Simulation summary

[vdW-DF-C09] zinc-blende SiGe: Vickers hardness predicted by an empirical model = 8.434 GPa, v_L (polycrystal) = 6.303 km s⁻¹, transverse acoustic velocity v_T in polycrystalline form = 3.822 km s⁻¹, Debye temperature (elastic) = 449.7 K